1. amorphous InGaZnO<sub>4</sub> generated with a cooling rate of 270 K/ps, In atom (bonded to 5 O; 3.48 Å from the defect) at an O vacancy holding one H (charge +1; as H on metal; the missing O was bonded to 2 In and 2 Zn; nearest metals Zn at 2.0 Å, Zn at 2.0 Å, In at 2.1 Å, Zn at 3.2 Å and Ga at 3.3 Å): LAK on r²SCAN geometries (remark: such values missed their lab check, which had only other elements; a learned potential made the glass; includes a lasting rearrangement of the glass) ¹¹⁵In quadrupole coupling C_Q (eQV_zz/h) -190 MHz
2. amorphous InGaZnO_x (In/Ga/Zn molar ratio 2/1/2), In atom (bonded to 6 O at 2.06 to 2.38 Å), defect-free quenched configuration #1: r²SCAN (remark: such values missed their lab check, which had only other elements; a learned potential made the glass) ¹¹⁵In quadrupole coupling C_Q (eQV_zz/h) -278 MHz, quadrupolar asymmetry parameter η<sub>Q</sub> 0.82
3. a-In-Zn-O (cation ratio In:Zn = 5:1), In atom (bonded to 7 O; to 6 O without the defect; 3.93 Å from the defect) at an O vacancy holding two H (charge 0; as two H on metals; the missing O was bonded to 3 In; nearest metals In at 2.0 Å, In at 2.1 Å, In at 2.3 Å, In at 2.8 Å and In at 3.3 Å): HSE06 on r²SCAN geometries (remark: such values missed their lab check, which had only other elements; a learned potential made the glass) ¹¹⁵In quadrupole coupling C_Q (eQV_zz/h) 99 MHz
4. amorphous InGaZnO_x (In/Ga/Zn molar ratio 4/1/1), In atom (bonded to 6 O and 1 H; to 6 O without the defect; 2.05 Å from the defect) at interstitial H (charge -1; as H on metal; nearest metals In at 1.7 Å, In at 2.1 Å, In at 3.1 Å, Ga at 3.2 Å and Ga at 3.4 Å): HSE06 on r²SCAN geometries (remark: such values missed their lab check, which had only other elements; a learned potential made the glass; usually not the lowest form at this charge) ¹¹⁵In quadrupole coupling C_Q (eQV_zz/h) -206 MHz
5. a-In-Ga-O (cation ratio In:Ga = 2:1), In atom (bonded to 6 O; 3.08 Å from the defect) at an O vacancy holding two H (charge +2; as one H on metal and a hydroxyl; the missing O was bonded to 3 In and 1 Ga; nearest metals In at 2.1 Å, Ga at 2.1 Å, In at 2.4 Å, In at 2.6 Å and In at 3.3 Å): HSE06 on r²SCAN geometries (remark: such values missed their lab check, which had only other elements; a learned potential made the glass) ¹¹⁵In quadrupole coupling C_Q (eQV_zz/h) 138 MHz
6. amorphous In-Ga-Zn oxide (In:Ga:Zn = 2:1:1), In atom (bonded to 5 O; 3.49 Å from the defect) at an O vacancy (charge +2; the missing O was bonded to 4 In; nearest metals In at 2.1 Å, In at 2.2 Å, In at 2.6 Å, In at 2.9 Å and In at 3.5 Å): LAK on r²SCAN geometries (remark: such values missed their lab check, which had only other elements; a learned potential made the glass) ¹¹⁵In quadrupole coupling C_Q (eQV_zz/h) 216 MHz
7. amorphous In-Zn oxide (In:Zn = 2:1), In atom (bonded to 5 O; 3.06 Å from the defect) at interstitial H (charge +1; as a hydroxyl; nearest metals In at 2.6 Å, Zn at 2.6 Å, In at 2.7 Å, In at 3.1 Å and In at 3.2 Å): HSE06 on r²SCAN geometries (remark: such values missed their lab check, which had only other elements; a learned potential made the glass; includes a lasting rearrangement of the glass) ¹¹⁵In quadrupole coupling C_Q (eQV_zz/h) 276 MHz
8. amorphous InGaZnO_x (In/Ga/Zn molar ratio 5/1/3), In atom (bonded to 6 O; 2.60 Å from the defect) at interstitial H (charge -1; as a hydroxyl; nearest metals In at 2.5 Å, In at 2.6 Å, In at 2.6 Å, In at 2.7 Å and Zn at 3.4 Å): HSE06 on r²SCAN geometries (remark: such values missed their lab check, which had only other elements; a learned potential made the glass; it may ionize in a larger cell; metals trap two of the electrons, and in HSE06 such forms are almost never as stable as charge +1; includes a lasting rearrangement of the glass) ¹¹⁵In quadrupole coupling C_Q (eQV_zz/h) -180 MHz
9. amorphous In-Ga-Zn oxide (In:Ga:Zn = 1:3:6), In atom (bonded to 6 O; to 5 O without the defect; 2.80 Å from the defect) at interstitial H (charge -1; as a hydroxyl; nearest metals Zn at 2.4 Å, Zn at 2.7 Å, In at 2.7 Å, In at 2.7 Å and In at 2.8 Å): HSE06 on r²SCAN geometries (remark: such values missed their lab check, which had only other elements; a learned potential made the glass; metals trap two of the electrons, and in HSE06 such forms are almost never as stable as charge +1; includes a lasting rearrangement of the glass) ¹¹⁵In quadrupole coupling C_Q (eQV_zz/h) -161 MHz
10. amorphous In-Ga oxide (In:Ga = 1:1), In atom (bonded to 5 O; 2.99 Å from the defect) at interstitial H (charge +1; as a hydroxyl; nearest metals Ga at 2.5 Å, Ga at 2.6 Å, In at 2.7 Å, In at 3.0 Å and In at 3.0 Å): HSE06 on r²SCAN geometries (remark: such values missed their lab check, which had only other elements; a learned potential made the glass) ¹¹⁵In quadrupole coupling C_Q (eQV_zz/h) -119 MHz
11. amorphous InGaZnO_x (In/Ga/Zn molar ratio 4/2/3), In atom (bonded to 6 O; 3.50 Å from the defect) at an O vacancy (charge 0; the missing O was bonded to 2 In and 1 Ga; nearest metals Ga at 1.6 Å, In at 1.8 Å, In at 1.9 Å, In at 3.1 Å and Ga at 3.3 Å): r²SCAN (remark: such values missed their lab check, which had only other elements; a learned potential made the glass) ¹¹⁵In quadrupole coupling C_Q (eQV_zz/h) 108 MHz, quadrupolar asymmetry parameter η<sub>Q</sub> 0.41
12. a-In-Zn-O (cation ratio In:Zn = 1:1), In atom (bonded to 6 O at 2.14 to 2.32 Å), defect-free quenched configuration #1: r²SCAN (remark: such values missed their lab check, which had only other elements; a learned potential made the glass) ¹¹⁵In quadrupole coupling C_Q (eQV_zz/h) 23 MHz, quadrupolar asymmetry parameter η<sub>Q</sub> 0.68
13. amorphous InGaZnO_x (In/Ga/Zn molar ratio 2/2/1), In atom (with a share of the trapped electrons; neighbours O at 2.07, 2.12, 2.32 and 2.51 Å; nearest metal In at 2.74 Å; 2.64 Å from the defect) at interstitial H (charge -1; as a hydroxyl; nearest metals In at 2.6 Å, Ga at 2.7 Å, In at 2.8 Å, In at 2.9 Å and In at 2.9 Å): LAK on r²SCAN geometries (remark: such values missed their lab check, which had only other elements; a learned potential made the glass; the structure isn't a minimum in HSE06; metals trap two of the electrons, and in HSE06 such forms are almost never as stable as charge +1; includes a lasting rearrangement of the glass) ¹¹⁵In quadrupole coupling C_Q (eQV_zz/h) -481 MHz, quadrupolar asymmetry parameter η<sub>Q</sub> 0.34
14. a-In-Ga-O (cation ratio In:Ga = 3:1), In atom (bonded to 5 O; to 6 O without the defect; 2.53 Å from the defect) at an O vacancy (charge 0; the missing O was bonded to 3 In and 1 Ga; nearest metals In at 1.9 Å, In at 2.2 Å, In at 2.5 Å, Ga at 3.1 Å and Ga at 3.5 Å): r²SCAN (remark: such values missed their lab check, which had only other elements; a learned potential made the glass; it may ionize in a larger cell; includes a lasting rearrangement of the glass; the sign means little, as η is near 1) ¹¹⁵In quadrupole coupling C_Q (eQV_zz/h) 286 MHz, quadrupolar asymmetry parameter η<sub>Q</sub> 0.94
15. amorphous InGaZnO_x (In/Ga/Zn molar ratio 1/1/4), In atom (bonded to 6 O; 3.76 Å from the defect) at interstitial H (charge -1; as a hydroxyl; nearest metals In at 2.5 Å, Zn at 2.7 Å, Zn at 2.7 Å, Zn at 2.7 Å and Zn at 2.7 Å): r²SCAN (remark: such values missed their lab check, which had only other elements; a learned potential made the glass; metals trap two of the electrons, and in HSE06 such forms are almost never as stable as charge +1; includes a lasting rearrangement of the glass) ¹¹⁵In quadrupole coupling C_Q (eQV_zz/h) 106 MHz, quadrupolar asymmetry parameter η<sub>Q</sub> 0.64
16. amorphous InGaZnO_x (In/Ga/Zn molar ratio 3/1/2), In atom (bonded to 5 O at 2.09 to 2.28 Å), defect-free quenched configuration #6: r²SCAN (remark: such values missed their lab check, which had only other elements; a learned potential made the glass) ¹¹⁵In quadrupole coupling C_Q (eQV_zz/h) 359 MHz, quadrupolar asymmetry parameter η<sub>Q</sub> 0.40
17. amorphous In-Ga-Zn oxide (In:Ga:Zn = 1:2:1), In atom (bonded to 5 O; 2.44 Å from the defect) at an O vacancy (charge +2; the missing O was bonded to 1 In and 2 Ga; nearest metals Ga at 2.0 Å, In at 2.4 Å, Ga at 2.6 Å, Zn at 2.6 Å and In at 3.2 Å): LAK on r²SCAN geometries (remark: such values missed their lab check, which had only other elements; a learned potential made the glass; includes a lasting rearrangement of the glass) ¹¹⁵In quadrupole coupling C_Q (eQV_zz/h) -245 MHz
18. amorphous InGaZnO_x (In/Ga/Zn molar ratio 5/1/6), In atom (bonded to 5 O; to 6 O without the defect; 2.53 Å from the defect) at an O vacancy (charge +2; the missing O was bonded to 4 In; nearest metals In at 1.7 Å, In at 2.1 Å, In at 2.3 Å, In at 2.5 Å and Zn at 3.2 Å): LAK on r²SCAN geometries (remark: such values missed their lab check, which had only other elements; a learned potential made the glass; includes a lasting rearrangement of the glass) ¹¹⁵In quadrupole coupling C_Q (eQV_zz/h) -95 MHz
19. amorphous InGaZnO_x (In/Ga/Zn molar ratio 1/4/1), In atom (bonded to 5 O; 3.96 Å from the defect) at an O vacancy (charge +2; the missing O was bonded to 1 In and 2 Ga; nearest metals Ga at 2.1 Å, Ga at 2.3 Å, Ga at 2.5 Å, In at 2.9 Å and Ga at 2.9 Å): LAK on r²SCAN geometries (remark: such values missed their lab check, which had only other elements; a learned potential made the glass) ¹¹⁵In quadrupole coupling C_Q (eQV_zz/h) -240 MHz
20. amorphous In-Ga-Zn oxide (In:Ga:Zn = 3:1:1), In atom (bonded to 5 O; 3.99 Å from the defect) at interstitial H (charge -1; as a hydroxyl; nearest metals Zn at 2.5 Å, Ga at 2.5 Å, Zn at 2.5 Å, In at 2.6 Å and In at 2.8 Å): HSE06 on r²SCAN geometries (remark: such values missed their lab check, which had only other elements; a learned potential made the glass; it may ionize in a larger cell; metals trap two of the electrons, and in HSE06 such forms are almost never as stable as charge +1; includes a lasting rearrangement of the glass) ¹¹⁵In quadrupole coupling C_Q (eQV_zz/h) 218 MHz
21. a-In-Ga-O (cation ratio In:Ga = 1:5), In atom (with a share of the trapped electrons; neighbours O at 2.10, 2.10, 2.37 and 2.57 Å; nearest metal In at 2.84 Å; 3.3 Å from the defect) at interstitial H (charge -1; as a hydroxyl; nearest metals Ga at 2.6 Å, Ga at 2.6 Å, In at 2.8 Å, Ga at 3.1 Å and Ga at 3.1 Å): r²SCAN (remark: such values missed their lab check, which had only other elements; a learned potential made the glass; metals trap two of the electrons, and in HSE06 such forms are almost never as stable as charge +1; the sign means little, as η is near 1) ¹¹⁵In quadrupole coupling C_Q (eQV_zz/h) 336 MHz, quadrupolar asymmetry parameter η<sub>Q</sub> 0.87
22. amorphous InGaZnO_x (In/Ga/Zn molar ratio 1/1/2), In atom (bonded to 6 O; to 5 O without the defect; 2.69 Å from the defect) at interstitial H (charge +1; as a hydroxyl; nearest metals Zn at 2.3 Å, Zn at 2.6 Å, Zn at 2.6 Å, In at 2.7 Å and In at 2.8 Å): r²SCAN (remark: such values missed their lab check, which had only other elements; a learned potential made the glass) ¹¹⁵In quadrupole coupling C_Q (eQV_zz/h) 171 MHz, quadrupolar asymmetry parameter η<sub>Q</sub> 0.35
23. amorphous In-Ga-Zn oxide (In:Ga:Zn = 10:1:1), In atom (bonded to 7 O; 3.99 Å from the defect) at interstitial H (charge +1; as a hydroxyl; nearest metals Zn at 2.2 Å, In at 2.6 Å, In at 2.7 Å, In at 2.8 Å and In at 2.9 Å): LAK on r²SCAN geometries (remark: such values missed their lab check, which had only other elements; a learned potential made the glass) ¹¹⁵In quadrupole coupling C_Q (eQV_zz/h) -116 MHz
24. a-In-Ga-O (cation ratio In:Ga = 1:2), In atom (bonded to 5 O; 3.64 Å from the defect) at an O vacancy (charge 0; the missing O was bonded to 4 In; nearest metals In at 1.9 Å, In at 2.1 Å, In at 2.2 Å, Ga at 3.3 Å and In at 3.6 Å): LAK on r²SCAN geometries (remark: such values missed their lab check, which had only other elements; a learned potential made the glass) ¹¹⁵In quadrupole coupling C_Q (eQV_zz/h) 111 MHz
25. In<sub>2</sub>O<sub>3</sub> with an amorphous structure, In atom (bonded to 5 O at 2.02 to 2.49 Å), defect-free quenched configuration #1: HSE06 on r²SCAN geometries (remark: such values missed their lab check, which had only other elements; a learned potential made the glass) ¹¹⁵In quadrupole coupling C_Q (eQV_zz/h) -245 MHz
26. amorphous InGaZnO_x (In/Ga/Zn molar ratio 1/3/2), In atom (with a share of the trapped electrons; neighbours O at 2.14 and 2.43 Å; nearest metal Ga at 3.01 Å; 2.57 Å from the defect) at interstitial H (charge -1; as a hydroxyl; nearest metals Ga at 2.4 Å, Ga at 2.4 Å, In at 2.6 Å, In at 2.6 Å and Ga at 3.0 Å): r²SCAN (remark: such values missed their lab check, which had only other elements; a learned potential made the glass; it may ionize in a larger cell; metals trap two of the electrons, and in HSE06 such forms are almost never as stable as charge +1) ¹¹⁵In quadrupole coupling C_Q (eQV_zz/h) -350 MHz, quadrupolar asymmetry parameter η<sub>Q</sub> 0.64